{"formula": "Zn3NiMn2", "sg": "#123", "xc": "MACE-MPA-0 (machine-learned potential)", "incompressibility [GPa]": 114}
{"formula": "Mo3VS7Se", "sg": "#156", "case": "at the lattice parameters of NbMo3S7Se", "xc": "r²SCAN+D3(BJ)", "incompressibility [GPa]": 49}
{"formula": "CdHg3Se2Te2", "sg": "#160", "xc": "PET-OMat-S (machine-learned potential)", "incompressibility [GPa]": 36}
{"formula": "GaNi2Ca", "sg": "#194", "xc": "DFT (PBEsol)", "incompressibility [GPa]": 72}
{"formula": "NiMn4", "sg": "#87", "xc": "SevenNet-l3i5 (machine-learned potential)", "incompressibility [GPa]": 284}
{"formula": "GaW2C", "sg": "#160", "xc": "PET-OMAD-S (machine-learned potential)", "incompressibility [GPa]": 196}
{"formula": "NiLaO2", "sg": "#166", "xc": "MACE-MPA-0 (machine-learned potential)", "incompressibility [GPa]": 113}
{"formula": "lutetium oxide iodide (LuOI)", "sg": "#129", "case": "at the lattice parameters of NpOI", "xc": "rVV10", "incompressibility [GPa]": 25}
{"formula": "tantalum monoarsenide (TaAs)", "sg": "#63", "xc": "DFT (PBEsol)", "incompressibility [GPa]": 187}
{"formula": "ZrTaCa2O6", "sg": "#146", "xc": "MACE-MPA-0 (machine-learned potential)", "incompressibility [GPa]": 136}
{"formula": "Pt9FeMo2", "sg": "#123", "case": "at the lattice parameters of Cr2FePt9", "xc": "PET-OMat-S (machine-learned potential)", "incompressibility [GPa]": 232}
{"formula": "Tl3Pu", "sg": "#221", "xc": "DFT (r2SCAN)", "remark": "doubtful", "incompressibility [GPa]": 47}
{"formula": "Ba4SrCdN2Bi2", "sg": "#65", "xc": "SevenNet-0 (machine-learned potential)", "incompressibility [GPa]": 40}
{"formula": "RhLi3H6", "sg": "#12", "xc": "PET-OMat-S (machine-learned potential)", "incompressibility [GPa]": 46}
{"formula": "Ga2Cu3Au3", "sg": "#47", "xc": "PET-OMat-S (machine-learned potential)", "incompressibility [GPa]": 119}
{"formula": "Hf3Co2Ge4", "sg": "#12", "xc": "PET-OMat-S (machine-learned potential)", "incompressibility [GPa]": 142}
{"formula": "LaBaNSe", "sg": "#29", "xc": "MACE-MPA-0 (machine-learned potential)", "incompressibility [GPa]": 42}
{"formula": "LuSbO3", "sg": "R3m", "xc": "hybrid DFT (HSE06)", "incompressibility [GPa]": 76}
{"formula": "SnV12As3", "sg": "#202", "xc": "PET-MAD-S 1.6 (machine-learned potential)", "incompressibility [GPa]": 186}
{"formula": "BaZn2P2", "sg": "P-3m1", "xc": "BEEF-vdW", "incompressibility [GPa]": 57}
{"formula": "Ga4ScZr", "sg": "#191", "xc": "DFT (PBEsol)", "incompressibility [GPa]": 105}
{"formula": "Al3CuAg2Mo2", "sg": "#99", "xc": "hybrid DFT (HSE06)", "incompressibility [GPa]": 147}
{"formula": "PtCaP6", "sg": "#12", "xc": "PET-OMat-S (machine-learned potential)", "incompressibility [GPa]": 43}
{"formula": "CdCsCO3F", "sg": "#187", "xc": "DFT (PBEsol)", "incompressibility [GPa]": 60}